Simulation summary

Compound, Symmetry, Functional, Result
FeTiV4O12, C2, r2SCAN+U, field gradient Vzz (Fe) 15.2 ×10²¹ V/m²; field gradient's asymmetry (Fe) 0.12; field gradient Vzz (Ti) 1.46 ×10²¹ V/m²; field gradient's asymmetry (Ti) 0.79; quadrupole coupling size (Ti) 8.71 MHz; highest NQR line (Ti) 1.74 MHz
AgSnTe3, C2/m, r2SCAN+rVV10, field gradient Vzz (Ag) 2.30 ×10²¹ V/m²; field gradient's asymmetry (Ag) 0.94; field gradient Vzz (Sn) -11.9 ×10²¹ V/m²; field gradient's asymmetry (Sn) 0.15
KSrScBr6, P-31c, r2SCAN+rVV10, field gradient Vzz (Br) 11.3 ×10²¹ V/m²; field gradient's asymmetry (Br) 0.69; quadrupole coupling size (Br) 84.7 MHz; highest NQR line (Br) 45.6 MHz
Mn2Co3Ge, P-3m1, r2SCAN meta-GGA, field gradient Vzz (Ge) 0.12 ×10²¹ V/m²; field gradient's asymmetry (Ge) 0.00; quadrupole coupling size (Ge) 0.580 MHz; highest NQR line (Ge) 0.097 MHz
CaAg8, I4/mmm, r2SCAN meta-GGA, field gradient Vzz (Ca) -1.26 ×10²¹ V/m²; field gradient's asymmetry (Ca) 0.00; quadrupole coupling size (Ca) 1.24 MHz; highest NQR line (Ca) 0.267 MHz
Ba3Y2OsO9, P-3m1, r2SCAN meta-GGA, field gradient Vzz (Y) -0.47 ×10²¹ V/m²; field gradient's asymmetry (Y) 0.00
Sc3SnSe2, Immm, r2SCAN meta-GGA, field gradient Vzz (Sn) 2.56 ×10²¹ V/m²; field gradient's asymmetry (Sn) 0.70; field gradient Vzz (Se) -1.00 ×10²¹ V/m²; field gradient's asymmetry (Se) 0.09
Sr2Pt3O9, I23, r2SCAN meta-GGA, field gradient Vzz (Sr) 12.2 ×10²¹ V/m²; field gradient's asymmetry (Sr) 0.00; quadrupole coupling size (Sr) 90.2 MHz; highest NQR line (Sr) 15.0 MHz
CaPdAu11, C2/m, r2SCAN meta-GGA, field gradient Vzz (Ca) 0.91 ×10²¹ V/m²; field gradient's asymmetry (Ca) 0.66; quadrupole coupling size (Ca) 0.893 MHz; highest NQR line (Ca) 0.183 MHz; field gradient Vzz (Pd) 4.62 ×10²¹ V/m²; field gradient's asymmetry (Pd) 0.96
LiBa3PtO6, R-3c, r2SCAN meta-GGA, field gradient Vzz (Li) -0.10 ×10²¹ V/m²; field gradient's asymmetry (Li) 0.00; quadrupole coupling size (Li) 0.096 MHz; highest NQR line (Li) 0.048 MHz; field gradient Vzz (Ba) 11.0 ×10²¹ V/m²; field gradient's asymmetry (Ba) 0.69
VWSb, I4/mmm, r2SCAN+rVV10, field gradient Vzz (V) 0.15 ×10²¹ V/m²; field gradient's asymmetry (V) 0.00; quadrupole coupling size (V) 0.193 MHz; highest NQR line (V) 0.041 MHz; field gradient Vzz (W) 7.64 ×10²¹ V/m²; field gradient's asymmetry (W) 0.00
CoPO4, P21/c, r2SCAN+U, field gradient Vzz (Co) 14.7 ×10²¹ V/m²; field gradient's asymmetry (Co) 0.39; quadrupole coupling size (Co) 150 MHz; highest NQR line (Co) 31.6 MHz; field gradient Vzz (P) -1.25 ×10²¹ V/m²; field gradient's asymmetry (P) 0.52
Ti6NiRh, I4/mmm, r2SCAN meta-GGA, field gradient Vzz (Ni) -2.34 ×10²¹ V/m²; field gradient's asymmetry (Ni) 0.00; quadrupole coupling size (Ni) 9.15 MHz; highest NQR line (Ni) 4.58 MHz; field gradient Vzz (Rh) -5.65 ×10²¹ V/m²; field gradient's asymmetry (Rh) 0.00
Ni2Pt6Ga, C2/m, r2SCAN meta-GGA, field gradient Vzz (Ni) 2.41 ×10²¹ V/m²; field gradient's asymmetry (Ni) 0.78; quadrupole coupling size (Ni) 9.46 MHz; highest NQR line (Ni) 5.18 MHz; field gradient Vzz (Ga) -5.26 ×10²¹ V/m²; field gradient's asymmetry (Ga) 0.58
C12H8FeN2, P21/m, r2SCAN+rVV10, field gradient Vzz (N) -7.94 ×10²¹ V/m²; field gradient's asymmetry (N) 0.29; quadrupole coupling size (N) 3.92 MHz; highest NQR line (N) 3.23 MHz; field gradient Vzz (Fe) 10.3 ×10²¹ V/m²; field gradient's asymmetry (Fe) 0.09
YCoNi, Imma, r2SCAN meta-GGA, field gradient Vzz (Y) 1.67 ×10²¹ V/m²; field gradient's asymmetry (Y) 0.98; field gradient Vzz (Co) -2.28 ×10²¹ V/m²; field gradient's asymmetry (Co) 0.73; quadrupole coupling size (Co) 23.2 MHz; highest NQR line (Co) 4.68 MHz
MnFeI4, P-42c, r2SCAN+U+rVV10, field gradient Vzz (Mn) -0.36 ×10²¹ V/m²; field gradient's asymmetry (Mn) 0.96; quadrupole coupling size (Mn) 2.84 MHz; highest NQR line (Mn) 0.758 MHz; field gradient Vzz (Fe) 19.6 ×10²¹ V/m²; field gradient's asymmetry (Fe) 0.00
CaMnI4, C2/m, r2SCAN+U+rVV10, field gradient Vzz (Ca) -0.50 ×10²¹ V/m²; field gradient's asymmetry (Ca) 0.72; quadrupole coupling size (Ca) 0.497 MHz; highest NQR line (Ca) 0.101 MHz; field gradient Vzz (Mn) 0.53 ×10²¹ V/m²; field gradient's asymmetry (Mn) 0.84
Pr2(CO3)3, I213, r2SCAN meta-GGA, field gradient Vzz (C) 2.96 ×10²¹ V/m²; field gradient's asymmetry (C) 0.09
Bi4InTe7, P-3m1, r2SCAN+rVV10, field gradient Vzz (In) 0.28 ×10²¹ V/m²; field gradient's asymmetry (In) 0.00; quadrupole coupling size (In) 5.21 MHz; highest NQR line (In) 0.868 MHz
Sr2EuTeO6, P21/c, r2SCAN meta-GGA, field gradient Vzz (Sr) -5.04 ×10²¹ V/m²; field gradient's asymmetry (Sr) 0.16; quadrupole coupling size (Sr) 37.2 MHz; highest NQR line (Sr) 6.19 MHz; field gradient Vzz (Eu) -3.52 ×10²¹ V/m²; field gradient's asymmetry (Eu) 0.87
Chevrel-phase NdMo6S8, -, r2SCAN meta-GGA, field gradient Vzz (Mo) -3.38 ×10²¹ V/m²; field gradient's asymmetry (Mo) 0.87; quadrupole coupling size (Mo) 1.80 MHz; highest NQR line (Mo) 0.485 MHz
Y8PdGa2, C2/m, r2SCAN meta-GGA, field gradient Vzz (Pd) 2.16 ×10²¹ V/m²; field gradient's asymmetry (Pd) 0.74; quadrupole coupling size (Pd) 34.5 MHz; highest NQR line (Pd) 9.53 MHz; field gradient Vzz (Ga) 3.29 ×10²¹ V/m²; field gradient's asymmetry (Ga) 0.11
Rh4PdBe5, P4/mmm, r2SCAN meta-GGA, field gradient Vzz (Pd) -2.00 ×10²¹ V/m²; field gradient's asymmetry (Pd) 0.00; quadrupole coupling size (Pd) 32.0 MHz; highest NQR line (Pd) 9.60 MHz